Calculated properties

Formula, Functional, Remark, Result, experiment
RuAl(110) deposited on Sr-terminated SrZrO3(010) (orthorhombic perovskite structure), r²SCAN+rVV10 with HSE06 band edges, -, electron injection barrier 1.81 eV, -
amorphous Sc0.7La0.3O1.5 deposited on monolayer WS2, r²SCAN with hybrid band edges, a learned potential made the glass; this method failed its lab check, conduction band discontinuity (Sc0.7La0.3O1.5 relative to WS2) 3.158 eV; valence band discontinuity (barrier for holes) 0.491 eV, -
HfGa3/diamond(100) interface, r²SCAN with HSE06 band edges, this method failed its lab check, electron injection barrier 3.61 eV; hole injection barrier 1.69 eV, -
ZrCu5 on 6H-SiC(000-1), r²SCAN with HSE06 band edges, this method failed its lab check, electron injection barrier 1.67 eV; hole injection barrier 1.24 eV, -
Fd-3m YIr2(111) on P63/mmc LiO(0001), r²SCAN+rVV10 with HSE06 band edges, this method failed a lab check: a barrier's change between two metals on one substrate, electron injection barrier 1.81 eV; hole injection barrier 2.56 eV, -
Nb(110)/cubic GaN(110), r²SCAN+rVV10 with HSE06 band edges, this method failed a lab check: a barrier's change between two metals on one substrate, electron injection barrier 0.50 eV; hole injection barrier 2.51 eV, "Nb on GaN: Schottky barrier for electrons 0.63 eV (n-type, ideality factor 1.5)"
Ag2F(01-11)/cubic HfO2(111), r²SCAN+rVV10 with HSE06 band edges, this method failed a lab check: a barrier's change between two metals on one substrate, electron injection barrier 2.74 eV; hole injection barrier 2.69 eV, -
PdIn on c-BN(001), r²SCAN with HSE06 band edges, this method failed its lab check, electron injection barrier 2.94 eV; hole injection barrier 2.84 eV, -
Lu(10-10)/BaAu2O4(100), r²SCAN+rVV10 with HSE06 band edges, this method failed a lab check: a barrier's change between two metals on one substrate, electron injection barrier 1.04 eV; hole injection barrier 1.96 eV, -
Ga(010) deposited on BaO-terminated BaZrO3(001) (cubic perovskite structure), r²SCAN+rVV10 with HSE06 band edges, -, electron injection barrier 0.72 eV, -
TbHg(100)/MgAl2O4(100), r²SCAN+rVV10 with HSE06 band edges, this method failed a lab check: a barrier's change between two metals on one substrate; 4f levels left out, electron injection barrier 1.94 eV; hole injection barrier 5.33 eV, -
LaTe(100)/MgSiN2(010), r²SCAN+rVV10 with HSE06 band edges, this method failed a lab check: a barrier's change between two metals on one substrate, electron injection barrier 2.18 eV; hole injection barrier 3.40 eV, -
Na(110) on HfO2(001) (baddeleyite structure), r²SCAN+rVV10 with HSE06 band edges, -, electron injection barrier 0.97 eV, -
AgZn/3C-SiC(110) interface, r²SCAN with HSE06 band edges, this method failed its lab check, electron injection barrier 0.84 eV; hole injection barrier 1.38 eV, -
Ru(0001) deposited on HfO2(001) (baddeleyite structure), r²SCAN+rVV10 with HSE06 band edges, -, electron injection barrier 1.95 eV, -
R-3m PtCoO2(01-12) on F-43m TiCoSb(110), r²SCAN+rVV10 with HSE06 band edges, this method failed a lab check: a barrier's change between two metals on one substrate, electron injection barrier 0.46 eV; hole injection barrier 0.94 eV, -
Mo2C(010)/AlInN2(010) [wurtzite (10-10)], r²SCAN+rVV10 with HSE06 band edges, this method failed a lab check: a barrier's change between two metals on one substrate, electron injection barrier 0.22 eV; hole injection barrier 2.29 eV, -
PtTe(0001)/Si3Ge(210) [diamond structure (310)], r²SCAN+rVV10 with HSE06 band edges, this method failed a lab check: a barrier's change between two metals on one substrate, electron injection barrier 0.32 eV; hole injection barrier 0.51 eV, -
Nb3Ge/ZnSe(110) interface, r²SCAN with HSE06 band edges, this method failed its lab check, electron injection barrier 0.42 eV; hole injection barrier 1.87 eV, -
Co on InAlAs2(110), r²SCAN with HSE06 band edges, this method failed a lab check: a barrier's change between two contacts on one III–V crystal; this method failed a lab check: a barrier's change between two nitrides or other such compounds on Si or Ge, electron injection barrier 0.53 eV; hole injection barrier 0.83 eV, -
YSb(100)/Y6WO12(01-12), r²SCAN+rVV10 with HSE06 band edges, this method failed a lab check: a barrier's change between two metals on one substrate, electron injection barrier 0.61 eV; hole injection barrier 3.80 eV, -
amorphous Sc2O3 deposited on monolayer MoSe2, r²SCAN with hybrid band edges, a learned potential made the glass; this method failed its lab check, conduction band discontinuity (Sc2O3 relative to MoSe2) 2.256 eV; valence band discontinuity (barrier for holes) 1.722 eV, -
Cmcm SrSn(010) on R-3m RbLuSe2(10-14), r²SCAN+rVV10 with HSE06 band edges, this method failed a lab check: a barrier's change between two metals on one substrate, electron injection barrier 0.17 eV; hole injection barrier 2.48 eV, -
Ir/6H-SiC(000-1) interface, r²SCAN with HSE06 band edges, this method failed its lab check, electron injection barrier 0.78 eV; hole injection barrier 2.13 eV, "Ir on SiC (4H): Schottky barrier for electrons 1.46 eV (298 K, as-deposited contact, zero-bias apparent barrier, I-V)"
Mn5Ge3/SiGe(110) interface, r²SCAN with HSE06 band edges, -, electron injection barrier 0.73 eV; hole injection barrier 0.31 eV, -
monolayer MoSSe (Se side down) on PtTe, r²SCAN+rVV10 with HSE06 band edges, "this method failed a lab check: a barrier's change between two contacts, against spectra", electron injection barrier 1.16 eV; hole injection barrier 0.787 eV, -
HoTl(111)/tetragonal GeO2(101), r²SCAN+rVV10 with HSE06 band edges, this method failed a lab check: a barrier's change between two metals on one substrate; 4f levels left out, electron injection barrier 0.09 eV; hole injection barrier 3.66 eV, -
Ir(111)/monolayer GaTe contact, r²SCAN+rVV10 with HSE06 band edges, "this method failed a lab check: a barrier's change between two contacts, against spectra", electron injection barrier 0.818 eV; hole injection barrier 1.304 eV, -
Ta2Si/BAs(110) interface, r²SCAN with HSE06 band edges, this method failed its lab check, electron injection barrier 1.57 eV; hole injection barrier 0.19 eV, -
YGe/AlGaSb2(110) interface, r²SCAN with HSE06 band edges, this method failed its lab check, electron injection barrier 0.37 eV; hole injection barrier 0.48 eV, -
Nb3Pt(111)/CaMg2As2(0001), r²SCAN+rVV10 with HSE06 band edges, this method failed a lab check: a barrier's change between two metals on one substrate, electron injection barrier 1.00 eV; hole injection barrier 0.84 eV, -
Ti5Sn3/GaN(000-1) interface, r²SCAN with HSE06 band edges, this method failed its lab check, electron injection barrier 0.75 eV; hole injection barrier 2.41 eV, -